Simulation summary

Compound  Space group  Functional  Unscreened Drude plasma energy [eV]  Minimum Drude plasma frequency over polarization directions [eV]  Position of the lowest plasmon resonance [eV]  Plasmonic quality factor −ε1/ε2 at 633 nm  Solar absorptance of an opaque sample [%]  Daylight transmission at 10 nm thickness [%]
Pd9Cu3B5  P-62m  DFT-r2SCAN  3.30  2.51  19.52  0.14  40  24
HfZrAuN  Cmcm  DFT-r2SCAN  3.38  2.64  15.03  0.03  44  24